Simulation summary

## amorphous Al2O3 film on amorphous InGaZnO4, In atom (bonded to 4 O at 2.08 to 2.29 Å and 1 In at 3.00 Å; 2.0 Å from the defect's centre; 6.0 Å into the amorphous InGaZnO4 from the interface) at an O vacancy (charge 0; 6.4 Å into the amorphous InGaZnO4 from the interface) in a stack
hybrid DFT (HSE06) results
remark: one small model of the interface
q_IAO(In) in the ground state: 0.74 e

## amorphous HfO2 film on amorphous In2O3, In atom (bonded to 6 O at 2.16 to 2.36 Å; 7.0 Å into the amorphous In2O3 from the interface) in a stack
hybrid DFT (HSE06) results
remark: one small model of the interface
q_IAO(In) in the ground state: 1.23 e

## amorphous HfO2 film on amorphous InGa3Zn2O8, In atom (bonded to 6 O at 2.08 to 2.46 Å; 3.5 Å into the amorphous InGa3Zn2O8 from the interface) in a stack
hybrid DFT (HSE06) results
remark: one small model of the interface
q_IAO(In) in the ground state: 1.19 e

## a-SiO2/a-InGaZnO4 stack (model 2), In atom (bonded to 5 O at 2.04 to 2.22 Å; 0.2 Å into the amorphous SiO2 from the interface) in a stack
hybrid DFT (HSE06) results
remark: one small model of the interface
q_IAO(In) in the ground state: 1.30 e

## amorphous Al2O3 film on amorphous In3GaZn2O8, In atom (bonded to 3 O at 2.11 to 2.21 Å and 1 Ga at 2.71 Å; 1.6 Å from the defect's centre; 1.0 Å into the amorphous In3GaZn2O8 from the interface) at an O vacancy (charge 0; 0.1 Å into the amorphous In3GaZn2O8 from the interface) in a stack
hybrid DFT (HSE06) results
remark: one small model of the interface; not converged with the cell's size
q_IAO(In) in the ground state: 0.82 e

## HfO2 on InAs(001) with In termination, In atom (bonded to 3 O at 2.18 to 2.21 Å and 2 As at 2.69 to 2.76 Å; 0.3 Å into the InAs from the interface) in a stack
hybrid DFT (HSE06) results
remark: one small model of the interface
q_IAO(In) in the ground state: 0.88 e

## In2O3(001) (bixbyite, Ia-3) with an amorphous Al2O3 overlayer, In atom (bonded to 5 O at 2.08 to 2.25 Å; 2.5 Å from the defect's centre; 0.7 Å into the bixbyite In2O3 from the interface) at an O vacancy with added 2 F (charge 0; 0.8 Å into the amorphous Al2O3 from the interface) in a stack
hybrid DFT (HSE06) results
remark: one small model of the interface; includes a wider rearrangement of the stack
q_IAO(In) in the ground state: 1.28 e

## amorphous HfO2 film on amorphous InGaZn4O7, In atom (bonded to 6 O at 2.11 to 2.32 Å; 7.1 Å into the amorphous InGaZn4O7 from the interface) in a stack
hybrid DFT (HSE06) results
remark: one small model of the interface
q_IAO(In) in the ground state: 1.16 e

## amorphous HfO2 film on amorphous InGaZnO4, In atom (bonded to 5 O at 2.13 to 2.33 Å; 0.9 Å into the amorphous InGaZnO4 from the interface) in a stack
hybrid DFT (HSE06) results
remark: one small model of the interface
q_IAO(In) in the ground state: 1.17 e

## Al2O3 on InP(001) with In termination, In atom (bonded to 2 O at 2.07 to 2.10 Å and 2 P at 2.52 to 2.54 Å; 0.7 Å into the InP from the interface) in a stack
hybrid DFT (HSE06) results
remark: one small model of the interface
q_IAO(In) in the ground state: 0.86 e

## Al2O3 on InAs(001) with In termination, In atom (bonded to 3 O at 2.14 to 2.25 Å and 2 As at 2.66 to 2.91 Å; at the interface) in a stack
hybrid DFT (HSE06) results
remark: one small model of the interface
q_IAO(In) in the ground state: 0.91 e

## fully strained In0.5Ga0.5As on (001) InP, In atom (bonded to 4 As at 2.62 to 2.63 Å; 2.2 Å into the In0.5Ga0.5As from the interface) in a stack
hybrid DFT (HSE06) results
remark: one small model of the interface; the alloy is an ordered stand-in
q_IAO(In) in the ground state: 0.25 e